First-principles data

crystal; symmetry; theory; result
LuCuSSe; P3m1; HSE06; computed direct band gap 2.792 eV
Cs2SrZn2S4; No. 12; WC; atomic volume 27.1 Å3/atom